DFT results

the Si–N bond-breaking reaction between OH⁻ and a cluster mimicking silicon nitride (Si(OH)₂F-NHSiH₃) under aqueous conditions (associative pathway, 3 additional explicit waters, etchant concentration 1 mol/L) was studied in ωB97M-V/SMD//B3LYP-D4 (remark: this method missed its lab check), where its electronic complexation energy (reactant complex minus separated reactants) equals -95.7 kJ/mol, its electronic energy ΔE of transition state 1 (2 hydrogen transfers and Si–O bond formation) referenced to the free reactants equals -50.2 kJ/mol, its electronic energy of intermediate 1 (adduct) referenced to the infinitely separated reactants equals -109.0 kJ/mol, its electronic energy of the hydrogen-transfer transition state (TS2) referenced to the infinitely separated reactants equals -62.7 kJ/mol, its ΔE_el(separated reactants → adduct IM2) equals -73.5 kJ/mol and its E_elec(TS3, H transfer) − ΣE_elec(isolated reactants) equals -64.7 kJ/mol.

The reaction Ru(chd)(CO)3 → RuC9H8O3(NH2)* (in which the surface's Si-N bond parts, with what it took from the surface in brackets; Ru(chd)(CO)3 = tricarbonyl(1,3-cyclohexadiene)ruthenium) at a full inhibitor layer of acetylacetone (enol) (bound by Hacac + NH2* → C5H7O2* + NH3; 3.4 per nm²), less one molecule per cell, on amorphous Si₃N₄ with surface densities of 4.3 NH₂ and 4.3 NH per nm² (supercell area of 1.16 nm²) was studied in rev-vdW-DF2//r2SCAN+rVV10 (remark: not checked against measurements; its edge-sharing tetrahedra may be unusually reactive; one patch of a glass that a learned potential made; the slab has a lower form), where its ΔE_rxn (separated reactants → adsorbed products) equals 0.48 eV.

An In atom (bonded to 6 O at 2.08 to 2.58 Å) in a-In–Ga–Zn–O with cation ratio In:Ga:Zn = 4:2:3 (pristine structure from quench run 3) was studied in LAK on r2SCAN geometries (remark: such values missed their lab check, which had only other elements; a learned potential made the glass), where its ¹¹⁵In quadrupolar coupling constant C_Q equals -117 MHz.

A N–N defect pair (Nᵢ–Nᵢ) in 4H-silicon carbide (#186) (4H polytype, charge -2, Cs symmetry, local vibrational mode: the 4th highest of 6 found about its light atoms, mostly of atoms other than the defect's N and N) was studied in r²SCAN (remark: further local modes may be missing), where its change in harmonic vibrational wavenumber upon ¹⁵N labeling of both ¹⁴N atoms in the defect equals -2.2 cm^-1 and its ¹²C→¹³C isotope shift of the harmonic frequency for one C atom 1.44 Å from the defect's N equals -25.0 cm^-1.